Simulation summary

RPBE on rescaled r2SCAN geometries gives the Cl-Cl pair (Cl on Mo's site) in Mo in Im-3m (108-site supercell, 4.46 Å apart, on lattice sites 4.46 Å apart, sharing no host neighbours) (remark: the same calculation in r2SCAN missed its lab check on indium's pairs in Cu and Ag; may not be converged with the k-mesh) a binding energy (positive if they attract) of 0.008 eV.